Simulation summary

rutile tin dioxide, Co_Sn, site fraction 1/8
functional: HSE
theoretical largest eigenvalue gap in the neighborhood of the Fermi level: 1.541 eV
theoretical HOMO-LUMO energy gap ΔE_HL: 1.541 eV
M_tot per cell: 1 μ_B
largest single-site spin moment (m_max): 1.139 μ_B
measured: undoped SnO2 (tetragonal, P42/mnm): band gap = 3.6 eV